Calculations on ordered PbZr0.5Ti0.5O3 (P4mm) (+2.4% (001) biaxial strain) with GLLB-SC yield a hole effective mass mh* harmonically averaged over directions of 0.694 m_0.
With r²SCAN, we obtain for Sn3HfTi2O9 (P4mm) a hole effective mass mh* harmonically averaged over directions of 0.573 m_0.
With PBE, we obtain for cadmium phosphide (CdP2) (Pna2_1) a hole effective mass mh* harmonically averaged over directions of 0.549 m_0.
Calculations on ordered SnS0.5Se0.25Te0.25 (Pm) with GLLB-SC yield a hole effective mass mh* harmonically averaged over directions of 0.412 m_0.
With PBEsol, we obtain for BeLa2As2Te (P-6m2) a hole effective mass mh* harmonically averaged over directions of 0.454 m_0.
With r2SCAN+rVV10, we obtain for ordered As2S1.5Te1.5 (R3m) a hole effective mass mh* harmonically averaged over directions of 0.246 m_0.
With rev-vdW-DF2, we obtain for AsI3 (R-3) a hole effective mass mh* harmonically averaged over directions of 0.952 m_0.
Calculations on TiSiO4 (Pmma) (+2.25% biaxial strain in the (001) plane) with PW91 (remark: doubtful) yield a hole effective mass mh* harmonically averaged over directions of 1.358 m_0.
Calculations on ordered Mg0.25Cd0.25Hg0.5S (Pmm2) with r²SCAN yield a hole effective mass mh* harmonically averaged over directions of 0.320 m_0.
Calculations on ordered W0.5Mo0.5SSe (P-3m1) (+0.5% axial strain in the [1-100] direction) with PBEsol yield a hole effective mass mh* harmonically averaged over directions of 1.093 m_0.
With PBE, we obtain for Zn3STe2 (C222) (+1.2% (001) biaxial strain) a hole effective mass mh* harmonically averaged over directions of 0.227 m_0, an E_strained − E_unstrained of 1.409 meV/atom and a ⟨σ∥⟩ (tension positive) of 0.716 GPa.
Calculations on lutetium niobium oxide (LuNbO4) (P-4m2) with PBE+rVV10L yield a hole effective mass mh* harmonically averaged over directions of 1.485 m_0.
Calculations on lutetium gallium oxide (LuGaO3) (R3c) with LDA yield a hole effective mass mh* harmonically averaged over directions of 4.000 m_0, an isotropic shear modulus μ (Hill approximation) of 72.65 GPa, a Hill-averaged Young's modulus of 190.7 GPa, an elastic constant C11 of 336.4 GPa and an elastic constant C12 of 183.9 GPa.
With PBEsol, we obtain for ordered In0.75Ga0.125Al0.125N (P3m1) a hole effective mass mh* harmonically averaged over directions of 0.140 m_0.
With PBEsol, we obtain for cadmium zinc gallium oxide (CdZn2Ga2O6) (R3m) a hole effective mass mh* harmonically averaged over directions of 1.057 m_0.
Calculations on lead titanium tin oxide (Pb2TiSnO6) (P4/mmm) with TASK yield a hole effective mass mh* harmonically averaged over directions of 0.546 m_0.